DFT results

- hexagonal PdWP2 (P6_3/mmc, hexagonal), on the lattice of NiWP2: r2SCAN meta-GGA electronic density of states near the Fermi level (within about 0.2 eV) 0.217 states/eV per atom
- tetragonal TiIr2In (P4/mmm, tetragonal), on the lattice of ScIr2In: HSE06 hybrid DFT electronic density of states near the Fermi level (within about 0.2 eV) 0.295 states/eV per atom, mean carrier speed at the Fermi energy 6.096 10⁵ m/s
- cubic YAg4In (F-43m, cubic): SCAN+rVV10 (remark: doubtful: the average over energy may be far from the value at the Fermi level itself, and can even change the other way) electronic density of states near the Fermi level (within about 0.2 eV) 0.126 states/eV per atom
- tetragonal V3Mo5 (P4/mmm, tetragonal): r2SCAN+rVV10 (remark: doubtful: the average over energy may be far from the value at the Fermi level itself, and can even change the other way) electronic density of states near the Fermi level (within about 0.2 eV) 0.545 states/eV per atom
- trigonal Sc2N (P-3m1, trigonal): DFT (PBEsol) electronic density of states near the Fermi level (within about 0.2 eV) 0.956 states/eV per atom, mean carrier speed at the Fermi energy 2.443 10⁵ m/s, Voigt–Reuss–Hill shear modulus 31.37 GPa, E_VRH 85.28 GPa, single-crystal elastic constant C11 236.1 GPa, single-crystal elastic constant C12 64.72 GPa
- tetragonal LaPtIn3 (I4mm, tetragonal): r2SCAN+rVV10 electronic density of states near the Fermi level (within about 0.2 eV) 0.461 states/eV per atom, direction-averaged Drude plasma frequency 4.768 eV, ω_p (basal plane) 4.952 eV, c-axis Drude plasma frequency 4.377 eV, product of resistivity and electron mean free path, averaged over directions 15.17 10⁻¹⁶ Ω m², product of resistivity and electron mean free path in the ab plane 13.97 10⁻¹⁶ Ω m²
- TaCo2Al (P4/mmm): AM05 electronic density of states near the Fermi level (within about 0.2 eV) 0.738 states/eV per atom, mean carrier speed at the Fermi energy 3.576 10⁵ m/s
- Ir3Rh (Pm-3m): DFT-LDA electronic density of states near the Fermi level (within about 0.2 eV) 1.010 states/eV per atom